Simulation summary

Compound & Space group & Method & Remark & Formation energy [eV/atom] \\
\hline
orthorhombic CdSnMgO$_{3}$ & Pmm2, orthorhombic & r2SCAN meta-GGA & - & -1.66 \\
hexagonal Pb$_{2}$Ag$_{2}$CTe & P$\bar{6}$m2, hexagonal & DFT (PBEsol) & - & 0.78 \\
orthorhombic Ti$_{2}$N$_{2}$O & Cmc2$_{1}$, orthorhombic & DFT (PBE) & doubtful: it includes the strain energy of another functional's geometry & -1.84 \\
cadmium thiogallate (CdGa$_{2}$S$_{4}$) & - & DFT (PBE) & - & -0.70 \\